formula, system, theory, length of the new Ge-Br bond in the product (shorter of two) [Å], length of the new Ge-Br bond in the product (longer of two) [Å]
Ge(110) covered by 1 ML F (one per top Ge atom), "etch step (*Ge)(*GeF)GeF2 + Br2(g) → (*Ge)GeBrF2 + *GeBrF (Br2 breaking the Ge-Ge chain bond; once the site has reacted with 1 F2), 1.36 nm² cell", r²SCAN+rVV10, 2.26, 2.27